Calculated properties

[AM05] Hf₄TiCrC₄ in C2/m, neutral N interstitial defect, calculated in a cell of 30 atoms: electronic density of states near the Fermi level (within about 0.4 eV) = 0.481 states/eV per atom
[WC] Zr₂Rh₃Si in R3̄m, neutral Rh antisite on the Si site, calculated in a cell of 24 atoms: electronic density of states near the Fermi level (within about 0.4 eV) = 0.700 states/eV per atom